crystal  space group  case  theory  remark  result
wurtzite AlN alloyed with Zn and Zr at 8.33% and 8.33% of the cation sites, respectively  -  single-domain (0001) epitaxial film, +2% biaxial strain, alloy modeled by one Al$_{40}$Zn$_4$Zr$_4$N$_{48}$ SQS  LDA  not checked against measurements  elastic constant C$_{11}$ 325 GPa; elastic constant C$_{12}$ 125 GPa; elastic constant C$_{13}$ 119 GPa; elastic constant C$_{33}$ 253 GPa; elastic constant C$_{44}$ 109 GPa
OH adsorbed on amorphous HfO2 with 6.7 F per nm²  -  coverage 0.84 per nm², intact  HSE06-D3//r²SCAN+rVV10  not checked against measurements; one small patch, and a learned potential made the glass; the surface is metastable, as it has a lower form; a bond of the surface opens  E$_{ad}$ (negative values indicate attraction to the surface) -1.58 eV
GaN  P63mc  Fe on Ga's site at the threading screw (c-type) dislocation, Burgers vector [0001], line along [0001], lowest core structure found, one defect per 10.4 Å of line  r2SCAN  not checked against measurements; an electronic state is unsure  (+1/0) transition level above the bulk valence band maximum for the defect at the dislocation core 1.35 eV; (0/-1) transition level above the bulk valence band maximum for the defect at the dislocation core 1.94 eV; Fermi level above the bulk VBM at which the defect in the bulk changes between charge states +1 and 0 0.01 eV
rhombohedral ordered PbZr$_{0.5}$Ti$_{0.5}$O$_3$  R3m, #160  substitutional germanium impurity at the titanium site, growth conditions chosen to minimise the dopant's formation energy, chemical potentials of -0.8 eV (Ge) and -5.26 eV (Ti) referenced to the elements  r²SCAN with HSE06 band edges  not checked against measurements  E$_{form}$ at the VBM (q = +2) 0.67 eV; E$_{form}$ at the VBM (q = +1) 0.34 eV; E$_{form}$ at the VBM (q = 0) 0.42 eV; formation energy for E$_F$ in the middle of the band gap 0.42 eV